Simulation summary

Formula  Case  Theory  Remark  Log10 of the net rate per site in s⁻¹, ignoring competing reactions (150 °C)  Log10 of the net rate per site in s⁻¹, ignoring competing reactions (250 °C)  Log10 of the net rate per site in s⁻¹, ignoring competing reactions (350 °C)  Log10 of the net rate per site in s⁻¹, ignoring competing reactions (450 °C)
methylated amorphous SiO2 (a model of SiOCH), with 2.8 Si-CH3 and 1.4 OH per nm²  reaction O-H* + AlEt3 → O-AlEt2* + C2H6 (AlEt3 = triethylaluminium), 1.45 nm² cell, gas at 10 Pa  transition-state theory on HSE06-D3(BJ)//r2SCAN+rVV10  r2SCAN+rVV10 missed its lab check on sticking probabilities; one patch of a glass that a learned potential made; the slab may have a lower form  4.4  4.3  4.2  3.7